According to r²SCAN+rVV10, simple cubic Sb has a N(E<sub>F</sub>) including spin-orbit coupling of 0.46 per eV per atom.
According to r²SCAN+rVV10, Si<sub>2</sub>Te (Cmcm, orthorhombic) has a real part of the dielectric constant at a wavelength of 633 nm of 13 and an imaginary permittivity ε″ at 633 nm of 1.9.
At the r2SCAN level, Sr<sub>2</sub>CaAl<sub>2</sub>Ge<sub>2</sub> (Immm, orthorhombic) shows a germanium electric field gradient (V<sub>zz</sub>) of 1.94 ×10²¹ V/m², a (V<sub>xx</sub> − V<sub>yy</sub>)/V<sub>zz</sub> at the Ge site of 0.79, an abs(C<sub>Q</sub>) for Ge of 9.20 MHz and a highest nuclear quadrupole resonance frequency of germanium of 1.45 MHz.
According to r2SCAN, Na<sub>10</sub>EuSn<sub>12</sub> (I-43m, cubic) has a bulk/shear modulus ratio of 1.89, a longitudinal elastic wave velocity (v<sub>l</sub>) of 3.07 km/s, a transverse sound velocity of 1.71 km/s, a Debye velocity of 1.91 km/s, a Θ<sub>D</sub> of 181 K and a theoretical minimum κ<sub>L</sub> of 0.37 W/m·K.
According to r2SCAN, Ca<sub>6</sub>PdAg<sub>5</sub> (Cmmm, orthorhombic) has a ρλ along the worst axis of 11.1 ×10⁻¹⁶ Ω m².
According to r2SCAN, Ti3TaNb4 (Immm) has a ⟨V<sub>Bader</sub>⟩(Ti) of 12.7 Å3, a ⟨V<sub>Bader</sub>⟩(Ta) of 23.9 Å3 and a ⟨V<sub>Bader</sub>⟩(Nb) of 19.9 Å3.
According to r²SCAN+rVV10, InS (P6<sub>3</sub>/mmc, hexagonal) has a density-of-states mass of conduction electrons of 0.18 m_0, a N<sub>C</sub> (300 K) of 2e+18 per cm³, an energy difference between the first and second conduction bands of 0.78 eV, a hole eff. mass of 0.43 m_0, a density of states effective mass of holes of 0.90 m_0 and a N<sub>V</sub> (300 K) of 2.1e+19 per cm³.
At the r²SCAN+U level, CuMnTe<sub>4</sub>O<sub>10</sub> (P4<sub>2</sub>/nbc, tetragonal) shows a shear modulus μ of 29.4 GPa, a modulus of elasticity of 74.8 GPa, a Poisson coefficient of 0.27, a density ρ of 5.32 g/cc, a K of 49.2 GPa and a universal anisotropy index A^U of 1.7.